Simulation summary

* rs-CaO (16-f.u. supercell, 2 Ca replaced with Mg), one quasi-random cell, stress-free, space group Fmmm, pseudocubic axes a ≤ b ≤ c: PBEsol on r²SCAN+rVV10 geometries (remark: not checked against measurements) average Born effective charge of Mg along the a axis 2.13 e, mean Mg BEC along b 2.12 e, mean cc component of the Born effective charge tensor of Mg 2.12 e, average Born effective charge of Ca along the a axis 2.35 e, mean Ca BEC along b 2.36 e, mean cc component of the Born effective charge tensor of Ca 2.36 e